{"formula": "Bi adsorbed on free-standing single-layer 2H-MoS2", "xc": "r2SCAN+rVV10", "most stable charge with Fermi level in mid gap [e]": 0.00}
{"formula": "H adsorbed on free-standing single-layer 2H-WSe2", "xc": "rev-vdW-DF2", "most stable charge with Fermi level in mid gap [e]": 0.00}
{"formula": "substitutional Mo on the W site next to S vacancy in freestanding 2H-WS2 monolayer", "xc": "HSE06", "most stable charge with Fermi level in mid gap [e]": 0.00, "highest stable charge [e]": 0.00, "lowest stable charge [e]": -1}
{"formula": "Zn-for-B substitution in a suspended h-BN monolayer", "xc": "HSE06", "most stable charge with Fermi level in mid gap [e]": -1, "highest stable charge [e]": 0.00, "lowest stable charge [e]": -1}